- β-TiAl₂O₅, (011) surface, top layer O, then TiO: r2SCAN outward relaxation of surface O atoms relative to the slab center -0.14 Å
- orthorhombic MoN (#62), (100) surface, top layer N, then 2 Mo: r2SCAN outward relaxation of surface N atoms relative to the slab center -0.25 Å
- tetragonal PtCo₄ (#87), (110) surface, top layer Co, then Co and Pt: r2SCAN outward relaxation of surface Co atoms relative to the slab center -0.20 Å
- orthorhombic SnGe₃Te₄ (#47), (001) surface, top layer half a layer of SnTe, then GeTe: r²SCAN+rVV10 outward relaxation of surface Sn atoms relative to the slab center -0.19 Å, outward relaxation of surface Te atoms relative to the slab center -0.13 Å
- monoclinic TaTi₅C₆ (#12), (131) surface, top layer TaTi5C6, then TaTi5C6: r2SCAN outward relaxation of surface C atoms relative to the slab center 0.02 Å, outward relaxation of surface Ti atoms relative to the slab center -0.10 Å, outward relaxation of surface Ta atoms relative to the slab center -0.10 Å
- orthorhombic NdPS (#62), (001) surface, top layer S, then S and Nd: r2SCAN outward relaxation of surface S atoms relative to the slab center 0.04 Å
- monoclinic Co₂Zr₂Sc₃ (#12), (100) surface, top layer half a layer of Sc, then Sc and Zr: r2SCAN outward relaxation of surface Sc atoms relative to the slab center -0.27 Å
- orthorhombic PdZrSi (#62), (100) surface, top layer Zr, then Pd: r2SCAN outward relaxation of surface Zr atoms relative to the slab center -0.24 Å
- trigonal FeLaN₂ (#152), (01-12) surface, top layer N, then N and FeN: r2SCAN outward relaxation of surface N atoms relative to the slab center -0.33 Å
- SrRuO3 (I4/mcm), (101) surface, ending in half a plane of SrO over O: r2SCAN outward relaxation of surface Sr atoms relative to the slab center -0.06 Å, outward relaxation of surface O atoms relative to the slab center -0.18 Å
- tetragonal BiTb₂O₂ (#139), (101) surface, top layer half a layer of Bi, then O: r2SCAN outward relaxation of surface Bi atoms relative to the slab center -0.59 Å
- BaPd2Sb2 (P4/nmm), (100) surface, ending in BaPd2Sb2 over BaPd2Sb2: r2SCAN outward relaxation of surface Ba atoms relative to the slab center 0.01 Å, outward relaxation of surface Sb atoms relative to the slab center 0.12 Å
- BaCuTeF (P4/nmm), (102) surface, ending in CuF over BaTe: r2SCAN outward relaxation of surface F atoms relative to the slab center -0.14 Å, outward relaxation of surface Cu atoms relative to the slab center -0.74 Å
- orthorhombic Pt₅Ti₃ (#72), (101) surface, top layer TiPt, then TiPt₃: r2SCAN outward relaxation of surface Pt atoms relative to the slab center -0.04 Å, outward relaxation of surface Ti atoms relative to the slab center -0.13 Å
- SrZn2P2 (P-3m1), (0001) surface, ending in Zn over P: r2SCAN outward relaxation of surface Zn atoms relative to the slab center -0.22 Å
- orthorhombic RhPdCuS₄ (#74), (011) surface, top layer half a layer of Pd, then Cu: r2SCAN outward relaxation of surface Pd atoms relative to the slab center -0.21 Å
- monoclinic C₈H₁₀BaN₂O₇ (#15), (110) surface, top layer H, then BaHO: r²SCAN+rVV10 outward relaxation of surface H atoms relative to the slab center -0.03 Å
- Ba4MgSi2N6 (Fddd), (001) surface, ending in Ba over Ba and 2 N: r2SCAN (remark: The ionisation energy lies outside the usual range, so it may be wrong) outward relaxation of surface Ba atoms relative to the slab center -1.38 Å
- tetragonal CoLa₂BaS₅ (#140), (102) surface, top layer La, then S: r2SCAN outward relaxation of surface La atoms relative to the slab center -0.31 Å
- 6H-BaFeO3 (P63/mmc), (0001) surface, ending in half a plane of Fe over 3 O: r2SCAN outward relaxation of surface Fe atoms relative to the slab center -0.42 Å
- half-Heusler SnPtMn (#216), (110) surface, top layer SnPtMn, then SnPtMn: r2SCAN outward relaxation of surface Mn atoms relative to the slab center -0.14 Å, outward relaxation of surface Pt atoms relative to the slab center -0.12 Å, outward relaxation of surface Sn atoms relative to the slab center 0.07 Å
- monoclinic BiZnSr₂P (#11), (10-1) surface, top layer Bi, then Sr: r²SCAN+rVV10 outward relaxation of surface Bi atoms relative to the slab center -0.20 Å
- Mg6Ir (Cmcm), (110) surface, ending in Mg over 2 Mg: r2SCAN outward relaxation of surface Mg atoms relative to the slab center -0.41 Å
- tetragonal CuYSb₂ (#129), (100) surface, top layer CuYSb2, then CuYSb2: r2SCAN outward relaxation of surface Sb atoms relative to the slab center 0.27 Å, outward relaxation of surface Y atoms relative to the slab center -0.30 Å, outward relaxation of surface Cu atoms relative to the slab center -0.53 Å